Simulation summary

DFT-r2SCAN gives the Mg-Ti-Au-Zn compound MgTiAuZn [F-43m, No. 216] a NN Mg–Au separation of 2.78 angstrom, a NN Mg–Zn separation of 2.78 angstrom and a NN Ti–Au separation of 2.78 angstrom.